Ti4CN2 (P1, #1) was studied in r2SCAN (remark: doubtful), where its formation energy from the elements equals -1.45 eV per atom.

A (100)-oriented surface of iridium diboride (Pmmn, #59) (t_film = 4.7 Å) was studied in r2SCAN, where its surface formation energy equals 2.08 J/m^2.

A sheet of MnSn2O2Cl2 (C2/m, #12) (layer count 1) was studied in vdW-DF-cx (remark: not the ground state), where its largest single-site spin moment (m_max) equals 4.532 Bohr magnetons.

A (010)-oriented surface of MgZr3Pt2PdIn2 (Amm2, #38) (t_film = 19.6 Å) was studied in r2SCAN, where its DOS near EF (about ±0.2 eV) equals 0.652 states/eV per atom.